Q: What does HSE06 on r2SCAN geometries give for an O atom (bonded to 1 Ga and 3 Zn; 3.89 Å from the defect) at interstitial H (charge +1; as a hydroxyl; nearest metals Ga at 2.3 Å, Zn at 2.6 Å, Zn at 2.8 Å, Ga at 3.3 Å and In at 3.5 Å) in amorphous InGaZnO4 of low density (5.24 g/cm³) (remark: such values missed their lab check; a learned potential made the glass)?
A: The ¹⁷O quadrupolar coupling constant C_Q is -2.22 MHz.